## SiO2(101) (α-cristobalite, single SiOH: 4.9 nm⁻²), surface O atom (bonded to H and Si, and to Al of the adsorbate; 0.1 Å above the adsorbate-free surface's top heavy atom) beside intact adsorbed AlMe3, 0.61 nm⁻² coverage
HSE06 ΔSCF on r2SCAN+rVV10 geometries results
remark: its lab check passed, but had no case like this
core-level O 1s binding energy (from the vacuum level of the adsorbate-free surface, calibrated to one measured line): 539.46 eV
core-level O 1s binding-energy shift (relative to the substrate's own line): 1.51 eV